First-principles data

Within HSE03, monoclinic BaPbSr2HF7 (space group Pm, No. 6) (remark: doubtful: it includes the strain energy of another functional's geometry) is found to have an E_mix (ref. Sr3BaHF7 and Pb3BaHF7, both Amm2) of -12.50 meV per atom.